First-principles data

Calculations on the gas-phase silylation AlH(CH3)2 + SiHCl3 → AlH(SiCl3)(CH3) + CH4 with ωB97X-D3(BJ) yield a Al-C distance (reacting bond in the first reactant) of 1.95 Å, a Al-C Mayer bond order (reacting bond in the first reactant) of 1.06, a Hirshfeld charge on the Al in the first reactant of 0.55 e, a H-Si distance (reacting bond in the second reactant) of 1.47 Å and a H-Si Mayer bond order (reacting bond in the second reactant) of 0.94.
With r²SCAN, we obtain for a Zn atom (bonded to 5 O; to 4 O without the defect; 3.24 Å from the defect) at an O vacancy (charge 0; the missing O was bonded to 4 In; nearest metals In at 1.7 Å, In at 1.9 Å, In at 2.1 Å, In at 2.6 Å and Zn at 3.2 Å) in amorphous 5:1:3 indium-gallium-zinc oxide (remark: not checked against measurements; a learned potential made the glass; it may ionize in a larger cell; with the core hole its sign may differ) an initial-state Zn 1s binding-energy shift (relative to its element's mean in the defect-free film) of -0.24 eV and an initial-state Zn 1s binding-energy shift (relative to the same atom without the defect) of -0.11 eV.
With r²SCAN, we obtain for an In atom (bonded to 6 O; to 5 O without the defect; 2.69 Å from the defect) at interstitial H (charge +1; as a hydroxyl; nearest metals Zn at 2.3 Å, Zn at 2.6 Å, Zn at 2.6 Å, In at 2.7 Å and In at 2.8 Å) in amorphous In-Ga-Zn oxide (In:Ga:Zn = 1:1:2) (remark: not checked against measurements; a learned potential made the glass; without the cell's charged background, about 0.2 eV higher per unit of positive charge; with the core hole its sign may differ) an initial-state In 1s binding-energy shift (relative to its element's mean in the defect-free film) of 0.01 eV and an initial-state In 1s binding-energy shift (relative to the same atom without the defect) of 0.25 eV.
With r2SCAN+rVV10, we obtain for one CO2 molecule in silicon oxycarbide (amorphous, 9 at% C, 0 at% H, model formula Si42C10O64) (energetically preferred site in one glass model, centered 2.91 Å from the nearest atom of the unperturbed network, closest approach C–O at 2.93 Å, guest at rest) (remark: the glass is a bond-switching model; for the intact gas, which may also react with the glass) a harmonic wavenumber of the guest with the glass held still (highest mode) of 2410 cm-1, a harmonic wavenumber of the guest with the glass held still (2nd highest mode) of 1350 cm-1, a harmonic wavenumber of the guest with the glass held still (3rd highest mode) of 640 cm-1, a harmonic wavenumber of the guest with the glass held still (4th highest mode) of 640 cm-1, a harmonic wavenumber of the guest with the glass held still (5th highest mode) of 120 cm-1 and a harmonic wavenumber of the guest with the glass held still (6th highest mode) of 80 cm-1.
With r2SCAN (VASP), we obtain for interstitial Pd at the extrinsic stacking fault on (111) in Ge in Fd-3m (charge 0, relative to its lowest site in the bulk) (remark: not checked against measurements) a site energy (11.4 Å from the fault's middle, beside 6 Ge) of 0.015 eV.
With RPBE on rescaled rev-vdW-DF2 geometries, we obtain for Ga in place of one Rh atom 0.8 Å below the Si-terminated MnP-type RhSi(011) surface (axes b < a < c) (remark: the same calculation in rev-vdW-DF2 missed its lab check on pure metals; reference state: a whole plane shifted sideways, so it may depend on the slab's size) a segregation energy (from the like site 3.3 Å deep, negative if this site is favored) of -0.45 eV.
With r²SCAN, we obtain for cleavage along a (01-12) plane decorated with H interstitials in Al2O3 in R-3c, #167 (α-Al2O3-type structure, 8.2 H atoms/nm² = 2 per 2D primitive cell, no net charge, split between atomic layers 1.35 Å apart to give two O-terminated faces) a traction (at a rigid opening of 0.25 Å) of 30.7 GPa, a traction (at a rigid opening of 0.39 Å) of 33.6 GPa, a traction (at a rigid opening of 0.45 Å) of 33.3 GPa, a traction (at a rigid opening of 0.65 Å) of 29.1 GPa, a traction (at a rigid opening of 0.9 Å) of 21.7 GPa and a traction (at a rigid opening of 1.4 Å) of 10.5 GPa.
With r²SCAN, we obtain for Ru at the coincidence interface of Cu(111) with Ti-terminated TiN(111) (one solute atom per 0.66 nm², matched at 4:3 surface cells, rotated by 30°, TiN strained by -2.4% and -2.4%) (remark: not checked against measurements; an idealized interface, with no sites tried inside the TiN; the conductor would break within itself first) a free-surface segregation energy from a substitutional site in bulk Cu (negative if bound) (solute on the Cu fracture surface) of 0.14 eV.